Task: estimate the WC result for a sheet of Br4CoNi.
Answer: net spin moment 0.83 μB per atom

Measurements on Fe (Im-3m) find a saturation moment per atom of 2.2 μB (bcc).
Q: What does DFT-r2SCAN give for α-Fe?
A: The net spin moment is 2.68 μB per atom.

Task: estimate the LAK result for rhombohedral MnO3V (space group #161).
Answer: net spin moment 1.20 μB per atom

Task: estimate the LAK result for rhombohedral FeLa2NaO6 (space group #148) (-1% equibiaxial strain in (11-20)).
Answer: net spin moment 0.30 μB per atom